Calculated properties

At the r²SCAN molecular dynamics level, the recoil ejection of TiH from the surface of initially bare TiN(100), then modified (added H: 8.4 per nm²) (kick along the outward normal to the group TiH as a whole, which has 4 Ti-N and 1 Ti-H bonds to the surface and whose Ti lies 2.78 Å below the highest atom, 0.71 nm² cell at 0 K, one trajectory after a recoil of 8.8 eV) shows a restoring force on the TiH group at t = 8.8 fs of 2.89 eV/Å, a restoring force on the TiH group at t = 19.1 fs of 3.51 eV/Å, a restoring force on the TiH group at t = 29.49 fs of 3.65 eV/Å, a restoring force on the TiH group at t = 42.99 fs of 2.93 eV/Å, a restoring force on the TiH group at t = 60.99 fs of 1.46 eV/Å and a restoring force on the TiH group at t = 81.99 fs of 0.88 eV/Å.